First-principles data

Sn2AuAg7Sb2 (Fmm2, no. 42) by rMS-RPBEl (remark: doubtful: it includes the strain energy of another functional's geometry) → energy of mixing from Ag4SnSb and Au4SnSb in the P4mm structure -3.463 meV/atom